When a H interstitial defect (H(i)) in tetragonal Ag2SiAs2 (I-42d) is calculated with r²SCAN+rVV10, against HSE06's band edges, the defect's donor level, below the conduction-band bottom is 0.09 eV, the defect's acceptor level, above the valence-band top is 0.41 eV, the defect's deepest level, from the nearer band edge is 0.09 eV and the formation energy of interstitial H⁺ at the valence-band top is 1.47 eV.
When interstitial H in CaSc2Se4 (P2/m) is calculated with r²SCAN+rVV10, against HSE06's band edges, the defect's donor level, below the conduction-band bottom is 0.24 eV, the defect's acceptor level, above the valence-band top is 1.29 eV, the defect's deepest level, from the nearer band edge is 0.24 eV and the formation energy of interstitial H⁺ at the valence-band top is 0.49 eV.